Simulation summary

Within r2SCAN, IrNi5 [Cmmm, orthorhombic] (-0.75% biaxial strain in the (010) plane) (remark: without LO-TO splitting) is found to have a highest phonon wavenumber at q = 0 (without LO–TO splitting) of 281 cm^-1.

Nb5Pt3 [Cmmm, orthorhombic] was studied in PBEsol (remark: without LO-TO splitting), where its highest phonon wavenumber at q = 0 (without LO–TO splitting) equals 242 cm^-1.

Rh2CuSn [Fm-3m, cubic] (on the lattice of Rh2CuGe) was studied in PBEsol (remark: without LO-TO splitting), where its highest phonon wavenumber at q = 0 (without LO–TO splitting) equals 268 cm^-1.

K2HfCl4Br2 [I4/m] was studied in PBEsol, where its V/N equals 29.2 Å3/atom.

Within PET-OMAD-S (machine-learned potential), MgMoO4 [Cmcm, orthorhombic] (remark: without LO-TO splitting) is found to have a highest phonon wavenumber at q = 0 (without LO–TO splitting) of 945 cm^-1.

Within PET-OMAD-S (machine-learned potential), CuAg2VTe4 [P-42m, tetragonal] is found to have a V/N of 29.1 Å3/atom.

Within PBEsol, CsLiCdO2 [C2/m] is found to have a calculated band gap of 1.76 eV.

Within HSE06, PtAl4 [I4/mmm, tetragonal] is found to have a DOS within ~0.2 eV of E_F of 0.262 states/eV per atom.